Simulation summary

formula & symmetry & case & method & remark & result \\
\hline
Ru(0001) slab with H adatoms in threefold fcc sites at full monolayer coverage & - & surface Ru atom (bonded to 2 H and 9 Ru, and to N of the adsorbate; 0.1 Å above the adsorbate-free surface's top heavy atom; one of 3 alike) beside adsorbed atomic N, surface coverage 0.99 nm⁻² & r2SCAN on r2SCAN+rVV10 geometries & at best metastable, as a reacted form is lower; a bond of the surface opens & Bader charge of Ru (ground state) 0.34 e; Bader charge of Ru (with the core hole, counting its charge) -0.01 e \\
Ru adatom on free-standing 1L 1H-WSe$_{2}$ with one V_W point defect & - & adatom site after deposition from below & r2SCAN+rVV10 & - & Bader charge of Ru 0.31 e; Hirshfeld moment of Ru 0.08 μB; net spin moment 2 μB; shortest Ru-Se distance 2.28 Å \\
single Ru impurity atom in fluorosilicate glass (FSG) (SiOF) with 7% F & - & charge state -1, averaged over the lowest-energy site in each cell & r2SCAN & the glass is a bond-switching model & Bader charge of Ru -0.30 e; net spin moment 1 μB \\
columbium carbide (NbC) & Fm$\bar{3}$m & Ru hopping between interstitial positions & r2SCAN & - & Bader charge of Ru (in the lowest state) 0.06 e; magnetic moment of Ru (in the lowest state) 0.0 μB; relaxation volume (in the lowest state) 23.5 Å³; shortest Ru-C distance (in the lowest state) 1.99 Å; shortest Ru-Nb distance (in the lowest state) 2.20 Å \\
W-site Ru in amorphous W$_{2}$C & - & averaged over the different sites & r2SCAN & a learned potential made the glass & Bader charge of Ru -0.10 e; Bader volume of Ru 14.8 Å³; magnetic moment of Ru 0.0 μB; distance from Ru to its nearest atom 2.13 Å \\
amorphous HfO$_{2}$ with one added Ru atom & - & charge state -1, averaged over the lowest-energy site in each cell & r2SCAN & a learned potential made the glass & Bader charge of Ru -0.11 e; net spin moment 1 μB \\
titanium(IV) carbide (TiC) & Fm$\bar{3}$m & Ru at the C position ($\mathrm{Ru_{C}}$) & r2SCAN & - & Bader charge of Ru -0.68 e; magnetic moment of Ru 0.0 μB; relaxation volume 15.3 Å³; shortest Ru-Ti distance 2.20 Å; shortest Ru-C distance 2.29 Å \\
clean RuAl(110) & - & surface Ru atom (bonded to H, 6 Al and 4 Ru, and to C of the adsorbate; 0.1 Å above the adsorbate-free surface's top heavy atom) beside reacted SiMe3(OMe) (split into C3H9OSi (on Al and Ru) and CH3 (on Al and Ru)), surface coverage 1.00 nm⁻² & r2SCAN on r2SCAN+rVV10 geometries & other products may be lower & Bader charge of Ru (ground state) -1.56 e; Bader charge of Ru (with the core hole, counting its charge) -1.43 e \\